tetragonal ordered Mg0.5Cd0.25Zn0.25S (space group I-42m, #121) by hybrid DFT (HSE06) → calculated minimum direct band gap 3.46 eV
orthorhombic Ra2CoO3 (space group Immm, #71) by hybrid DFT (HSE06) → calculated minimum direct band gap 2.58 eV